DFT results

Ti2V3Ru in P63/mmc
functional: r2SCAN
mean Bader basin volume (Ti): 11.4 Å³
mean Bader basin volume (V): 14.3 Å³
mean Bader basin volume (Ru): 23.0 Å³

C$_2$H$_5$N$_3$NaO$_4$PS in #2
functional: r2SCAN+rVV10
mean Bader basin volume (S): 37.5 Å³